First-principles data

PBE gives Ti2NbCo2Al3 (Pmm2) a lattice constant a of 4.029 Å, a lattice constant b of 4.041 Å, a lattice constant c of 7.195 Å, a density of 5.492 g/cm³, a mean distance to the nearest neighbour of 2.590 Å and a shortest distance from Nb to its first shell of neighbours of 2.602 Å.